DFT results

With DFT (r2SCAN), we obtain for B33 NiZr a C44 of 91.0 GPa, a C55 of 70.1 GPa and a C66 of 8.4 GPa.

With r2SCAN+rVV10, we obtain for MnAu2(CN)8·8H2O (space group P-1) a C45 of -2.2 GPa, a C46 of -0.1 GPa and a C56 of 0.0 GPa.